Mn₆ZnSnN₂ [P4/mmm, No. 123] | MACE-MPA-0 (machine-learned potential) | lowest zone-center optical phonon frequency (negative if imaginary): 85.26 cm^-1
C₂₈H₂₂O₂S₄ [P2₁/c, No. 14], at 1 GPa | rVV10 | lowest zone-center optical phonon frequency (negative if imaginary): 17.05 cm^-1
MoAu2 [Immm] | EAM (force field) | lowest zone-center optical phonon frequency (negative if imaginary): 59.91 cm^-1
Sr₄CuO₅ [I4/m, No. 87] | MACE-MPA-0 (machine-learned potential) | lowest zone-center optical phonon frequency (negative if imaginary): -169.4 cm^-1
Ca₂MgRhO₆ [R3̄, No. 148] | SevenNet-l3i5 (machine-learned potential) | lowest zone-center optical phonon frequency (negative if imaginary): -57.35 cm^-1
Hf₄Si₂AsS [P6̄m2, No. 187] | MACE-MPA-0 (machine-learned potential) | lowest zone-center optical phonon frequency (negative if imaginary): 64.50 cm^-1
C6H6N2O2Te [P-1], at 1 GPa | rVV10 | lowest zone-center optical phonon frequency (negative if imaginary): 38.65 cm^-1
TlNa4Cl5 [Immm] | GGA-PBEsol | lowest zone-center optical phonon frequency (negative if imaginary): 26.81 cm^-1 | mean clamped-ion dielectric constant: 3.056 | orientationally averaged refractive index in the long-wavelength limit: 1.748
Hg₃RbNa₂BiAs [P3m1, No. 156] | PET-MAD-S 1.6 (machine-learned potential) | lowest zone-center optical phonon frequency (negative if imaginary): 19.32 cm^-1
MgCdS₂ [P3m1, No. 156] | LDA | lowest zone-center optical phonon frequency (negative if imaginary): 57.62 cm^-1
Mg3Zn4Se7 [R3m] | PET-MAD-S 1.6 (machine-learned potential) | lowest zone-center optical phonon frequency (negative if imaginary): 27.52 cm^-1
TaRh [P2₁/m, No. 11] | HSE | lowest zone-center optical phonon frequency (negative if imaginary): 84.37 cm^-1
C₁₄H₁₆Cu₂N₈S₄ [P1̄, No. 2], at 0.5 GPa | r2SCAN+D3(BJ) | lowest zone-center optical phonon frequency (negative if imaginary): 60.56 cm^-1
NaO₂Cl [Cmcm, No. 63] | LDA | lowest zone-center optical phonon frequency (negative if imaginary): -127.8 cm^-1
Zr₄N₃ [R3m, No. 160] | MACE-MPA-0 (machine-learned potential) | lowest zone-center optical phonon frequency (negative if imaginary): 73.98 cm^-1
Mg₂HfPb [P4/mmm, No. 123] | HSE | lowest zone-center optical phonon frequency (negative if imaginary): 93.36 cm^-1